First-principles data

a-SiO2 with a surface OH coverage of 4.1 per nm², reaction O-[C4H12NSi]* + Ru(acac)3 → O-Ru(acac)2* + [C4H12NSi]acac (Ru(acac)3 = tris(acetylacetonato)ruthenium) at a full inhibitor layer of bis(dimethylamino)dimethylsilane (bound by SiMe2(NMe2)2 + H* → SiC4H12N* + C2H7N; 2.1 per nm²), less one molecule per cell,, 1.45 nm² supercell by optB88-vdW//r²SCAN+rVV10 (remark: not checked against measurements; one patch of a glass that a learned potential made; the reference layer relaxed to a lower form; the slab has a lower form) -> ΔE‡ relative to the separated reactants 1.92 eV, E_a from the adsorbed state 3.62 eV, E(adsorbed products) − E(separated reactants) 0.74 eV, net reaction energy with reactants and products at infinite separation 1.54 eV
polar orthorhombic (Pca21) HfO2 with Y on 6.25% of the cation sites and compensating vacancies on 1.56% of the O sites, stress-free, one quasi-random Hf30Y2O63 cell, single domain, axis 1 the long one and 3 along the polarization as counted from fluorite by hybrid DFT (HSE06) (remark: not checked against measurements) -> elastic tensor component C11 360 GPa, elastic tensor component C22 403 GPa, elastic tensor component C33 401 GPa, elastic tensor component C23 130 GPa, elastic tensor component C13 106 GPa, elastic tensor component C12 140 GPa
bare α-Al2O3(0001), surface Al atom (bonded to 3 O, and to N of the adsorbate; 0.3 Å above the adsorbate-free surface's top heavy atom) beside intact adsorbed aniline, coverage 0.73 per nm² by PBEsol ΔSCF on r²SCAN+rVV10 geometries (remark: its calibration, in a metal, may not carry over) -> Al 2p3/2 core-electron binding energy (CEBE) from the adsorbate-free substrate's vacuum level on a scale anchored to one measured line 78.33 eV
β-Si3N4, magnesium-carbon pair (Mg_Si–C_Si), charge state 0 by DFT (r2SCAN) (remark: such values missed their lab check) -> initial-state chemical shift of the silicon 2p binding energy for one atom 3.8 Å from the centre of the defect, referenced to the perfect lattice 0.16 eV, initial-state chemical shift of the silicon 2p binding energy for one atom 4.0 Å from the centre of the defect, referenced to the perfect lattice -0.68 eV, initial-state chemical shift of the silicon 2p binding energy for one atom 4.2 Å from the centre of the defect, referenced to the perfect lattice 0.38 eV, initial-state chemical shift of the silicon 2p binding energy for one atom 4.5 Å from the centre of the defect, referenced to the perfect lattice -0.63 eV
amorphous In-Ga-Zn oxide (In:Ga:Zn = 3:1:1), Ga atom (bonded to 4 O and 1 H; to 4 O without the defect; 2.12 Å from the defect) at interstitial H (charge -1; as H on metal; nearest metals Ga at 1.6 Å, Ga at 2.1 Å, Ga at 3.1 Å, In at 3.2 Å and In at 3.2 Å) by HSE06 on r²SCAN geometries (remark: such values missed their lab check; a learned potential made the glass; usually not the lowest form at this charge) -> quadrupole interaction constant C_Q of the ⁷¹Ga nucleus -16.7 MHz
amorphous In-Ga-Zn-O (In:Ga:Zn = 4:1:1), O atom (neighbours Ga at 1.96 Å (which has 5 O), In at 2.19 Å (6 O), In at 2.19 Å (5 O), In at 2.32 Å (7 O); 3.99 Å from the defect) at an O vacancy holding one H (charge -1; as H on metal; the missing O was bonded to 3 In and 1 Zn; nearest metals Ga at 1.7 Å, In at 1.7 Å, In at 2.5 Å, In at 2.9 Å and Zn at 3.2 Å) by HSE06 on r²SCAN geometries (remark: such values missed their lab check; a learned potential made the glass; metals trap two of the electrons, and in HSE06 such forms are almost never as stable as charge +1; the sign means little, as η is near 1) -> ¹⁷O QCC (C_Q) -2.39 MHz, EFG tensor asymmetry 0.94
the gas-phase dissociation SH(NMe2) → SH + NMe2 by CCSD(T)//ωB97X-D3(BJ) (remark: not checked against measurements) -> bond dissociation energy at 0 K 2.52 eV
In2O3 in the amorphous state, In atom (bonded to 4 O; 3.84 Å from the defect) at an O vacancy (charge +2; the missing O was bonded to 3 In; nearest metals In at 2.4 Å, In at 2.6 Å, In at 2.8 Å, In at 3.8 Å and In at 3.9 Å) by LAK on r²SCAN geometries (remark: such values missed their lab check, which had only other elements; a learned potential made the glass) -> indium-115 quadrupolar coupling C_Q -235 MHz
amorphous HfO2 with 6.7 F per nm², MoF6 adsorbed, 1.19 nm² cell, gas at 10 Pa by transition-state theory on HSE06-D3(BJ)//r²SCAN+rVV10 (remark: not checked against measurements; includes a rearrangement of the surface; one patch of a glass that a learned potential made; the slab has a lower form) -> common logarithm of the fraction of sites occupied by the intact molecule at equilibrium at 250 °C, disregarding reactions -0.6
the hcp Ru(0001) / 3.5 N atoms per nm² / hcp Ru(0001) junction, listed from the bottom up, close-packed rows parallel by LAK + Landauer transport (remark: the same calculation in r2SCAN missed its lab check on sharp joins of pure metals; an idealized interface) -> specific resistance (resistance × area) 0.481 fΩ m², electron reflection coefficient R (mean) 45.1 %, Landauer–Büttiker conductance per unit area 0.9373 ×10¹⁵ S/m²
gas-phase reaction Li(triaz) → Li + triaz, triaz: 1,3-diisopropyltriazenido by PBE0-D3(BJ) (remark: not checked against measurements) -> ΔH_diss(298 K) of the bond 342.0 kJ/mol, ΔS(298 K, 1 bar) for the reaction 132 J/(mol K)
CH2Cl → CH2 + Cl (gas phase) by r²SCAN-D4//ωB97X-D3(BJ) (remark: not checked against measurements) -> bond dissociation energy at 0 K 4.04 eV
reaction of adsorbed MoCl4 with adsorbed Si to form adsorbed MoCl3 and adsorbed SiCl on the Si-terminated (112) surface of MoSi2 in the tetragonal structure by r²SCAN+rVV10//rev-vdW-DF2 (remark: this method puts whole depositions too far uphill; the surface itself rearranges) -> ΔE_rxn (species adsorbed separately) -1.62 eV
an interstitial O2 molecule in amorphous Ga-Zn oxide (Ga:Zn = 1:2), at a site beside a void where it rests at charge 0 as a triplet O2 molecule, with O bonded to no metal, and O bonded to no metal by DFT (r2SCAN) (remark: a learned potential made the glass; not checked against measurements, and a related check on crystals missed; one site in one model; includes a lasting rearrangement of the glass) -> charge-state transition level (0/-1) under the CBM 0.26 eV, charge-state transition level (-1/-2) under the CBM 0.45 eV
the reaction Rh(acac)(CO)2* → Rh(CH3C(O)CHC(CH2)O)(CO)2* + H* on Rh(111) precovered with 5.1 H per nm², 1.57 nm² cell, acac: acetylacetonate by harmonic transition-state theory on rev-vdW-DF2 (remark: this method missed its lab check on clean surfaces' barriers; may be too fast, as any rise to the separated fragments isn't counted) -> log10 of the forward rate coefficient in s⁻¹ at 200 °C 10.0, log10 of the forward rate coefficient in s⁻¹ at 300 °C 10.4, log10 of the forward rate coefficient in s⁻¹ at 400 °C 10.6, log10 of the unblocked reaction probability per gas-surface encounter at 300 °C (no blocking by the layer) 0.0
O vacancy capturing one H in amorphous In-Zn-O (In:Zn = 2:1), E_F at the CBM, chemical potentials referenced to ½O2 and ½H2 by hybrid DFT (HSE06) (remark: a learned potential made the glass; not checked against measurements; some of its traps are shallow in r2SCAN, and may ionise in a larger cell) -> site-to-site variation (standard deviation) of ΔH_f for the defect with charge -1 0.71 eV
dissociation of adsorbed MoOCl4 into MoCl4* and O* on Si-terminated Mo5Si3(110) by RPBE//rev-vdW-DF2 (remark: this method puts whole depositions too far uphill; a bond is so stretched that an adsorbate may be little more than its pieces) -> ΔE_rxn (species adsorbed separately) -1.01 eV
reaction Rh(CH2CHCH2)3(g) + 3/2 Al(CH3)2Cl(g) → RhAl(s) + 1/2 AlCl3(g) + 3 CH3CHCH2(g) + 3/2 C2H2(g) + 3/2 H2(g) by RPBE//rev-vdW-DF2 (remark: this method missed its lab check, putting depositions too far uphill) -> reaction energy (electronic) 0.47 eV, free energy change of the reaction at 200 °C, 1 bar of each gas -2.52 eV, free energy change of the reaction at 300 °C, 1 bar of each gas -3.07 eV, free energy change of the reaction at 400 °C, 1 bar of each gas -3.61 eV
orthorhombic Pb5Ba3 in No. 63, after r2SCAN structural relaxation, unit cell with b < a < c by hybrid DFT (HSE06) -> resistivity–mean free path product for transport along a, constant-λ approximation 46.7 ×10⁻¹⁶ Ω m², product of bulk resistivity and electron mean free path for current along b, with constant mean free path 33.8 ×10⁻¹⁶ Ω m², product of bulk resistivity and electron mean free path for current along c, with constant mean free path 36.9 ×10⁻¹⁶ Ω m², ρλ product (constant mean free path, from the direction-averaged conductivity) 38.4 ×10⁻¹⁶ Ω m²
pair of neutral Si and Fe atoms in vacuum, most stable electronic state found, E = 0 for the dissociated atoms by scalar-relativistic LDA (remark: not checked against measurements) -> two-body interaction energy at 1.8 Å separation -3.325 eV, two-body interaction energy at 2 Å separation -3.986 eV
CH3NCH2O* dissociation to CH3NCHO* + H* at the (111) surface of copper by harmonic transition-state theory on optB88-vdW//rev-vdW-DF2 (remark: the same calculation in rev-vdW-DF2 missed its lab check on barriers) -> log10 of the forward rate coefficient in s⁻¹ at 200 °C 7.2, log10 of the forward rate coefficient in s⁻¹ at 300 °C 8.4, log10 of the forward rate coefficient in s⁻¹ at 400 °C 9.2, log10 of the site-normalized backward rate constant in s⁻¹ at unit coverages, 300 °C 0.0
Al(Me-amd) adsorbed on Al-terminated θ-CuAl2(001), Me-amd: N,N'-dimethylacetamidinate by rev-vdW-DF2 -> C–C bond distance in the adsorbate 1.53 Å
cyclic surface species [C(CH2CH3)CH2CH2CH2CH] on the Si termination of NiSi2(111) by optB88-vdW//rev-vdW-DF2 (remark: the same calculation in rev-vdW-DF2 missed its lab check) -> adsorbate binding energy (negative = attractive) -1.20 eV, reaction energy of formation from gaseous CH4 and gaseous H2 4.68 eV
gaseous Ir(O2CH)3, name: tris(formato)iridium by PBE0-D3(BJ)//ωB97X-D3(BJ) (remark: not checked against measurements) -> first vertical ionization energy 8.74 eV, adiabatic IE 8.59 eV, adiabatic EA 1.81 eV, negative-ion vertical detachment energy 3.33 eV
attack by HF(aq) on the SiON model cluster Si(NHSiH3)(OSiH3)(OH)-OSiH3 with rupture of the Si–O bond, 3 added explicit waters, c(etchant) = 1 mol/L, along the associative path by LC-ωPBE-D3(BJ)/SMD//B3LYP-D4 (remark: this method missed its lab check) -> free energy of the pre-reaction complex with respect to the isolated reactants at 25 °C 27.2 kJ/mol, G_rel of the 1st TS (forming Si–F bond, 25 °C, zero at separated reactants) 56.9 kJ/mol, Gibbs free energy at 25 °C of adduct intermediate Int1 referenced to the infinitely separated reactants 50.3 kJ/mol, G(INT2, adduct) − G(separated reactants) at 25 °C 44.1 kJ/mol, ΔG(INT3, adduct) vs. separated reactants at 25 °C 45.5 kJ/mol, Gibbs free energy of the product complex relative to the separated reactants at 25 °C 21.8 kJ/mol
clean tungsten (110) surface, inhibitor layer of trimethylamine (bound by NMe3 → C3H8N* + ½ H2), 1.48 nm² supercell by rev-vdW-DF2//r²SCAN+rVV10 (remark: r2SCAN+rVV10 missed its lab check on layers' densities and losses) -> stepwise reaction energy per added molecule for a coverage increase from 0 to 0.7 molecules/nm² -1.31 eV, stepwise reaction energy per added molecule for a coverage increase from 0.7 to 1.3 molecules/nm² -1.15 eV
tetragonal Ni2LuB2C in No. 139, cell and coordinates from the r²SCAN meta-GGA by LAK + Boltzmann transport with a constant mean free path (remark: the same calculation in r2SCAN missed its lab check) -> low-field Hall coefficient R_0 for H ∥ a at T = 295 K -2.51 ×10⁻¹⁰ m³/C, normal Hall coefficient at 295 K in a weak magnetic field parallel to c (negative for n-type conduction) -2.30 ×10⁻¹⁰ m³/C, ordinary Hall coefficient R_0 in the weak-field limit at 295 K, averaged over directions (negative for electron-like carriers) -2.44 ×10⁻¹⁰ m³/C
amorphous In-Ga-Zn-O (In:Ga:Zn = 1:1:4), O atom (bonded to 1 In, 1 Ga and 1 Zn; 3.22 Å from the defect) at interstitial H (charge +1; as a hydroxyl; nearest metals Zn at 2.5 Å, Zn at 2.5 Å, In at 2.6 Å, Zn at 2.7 Å and In at 2.7 Å) by HSE06 on r²SCAN geometries (remark: such values missed their lab check; a learned potential made the glass; includes a lasting rearrangement of the glass) -> ¹⁷O QCC (C_Q) 5.41 MHz
an isolated pair of neutral P and Lu atoms, lowest electronic state found, relative to the separate atoms by scalar-relativistic LDA (remark: not checked against measurements) -> two-body interaction energy at 2 Å separation -3.147 eV, two-body interaction energy at 2.2 Å separation -4.024 eV
Si in Fd-3m, interstitial C at the perfect screw dislocation, Burgers vector 1/2⟨110⟩, line along ⟨110⟩, core structure: glide set, reconstructed with a double period, one defect per 15.4 Å of line by DFT (r2SCAN) -> nearest-neighbor distance of C in bulk, q = 0 1.73 Å, Löwdin charge of C in the bulk, charge state 0 -1.02 e, defect-induced volume change upon relaxation in the bulk, charge 0 7.9 Å³
SiH(NMe2)3 adsorbed on θ-TaN(0001), with a full layer of NH in the places of the next N, coverage 1.12 per nm², intact by r²SCAN+rVV10 (remark: not checked against measurements; an idealized termination) -> electronic adsorption energy ΔE_ads, exothermic negative -0.72 eV
wurtzite AlN with Mg on 6.25% of the cation sites and compensating vacancies on 2.08% of the N sites, stress-free, one quasi-random Al45Mg3N47 cell by DFT-PBEsol -> open-circuit longitudinal sound velocity along the c axis 10.40 km/s